Calculated properties

SevenNet-0 (machine-learned potential) predicts that a 2D slab of rhombohedral vanadium(IV) telluride (R3m) (1-layer) (remark: doubtful: it includes the strain energy of another functional's geometry) has a formation energy of -0.31 eV/atom.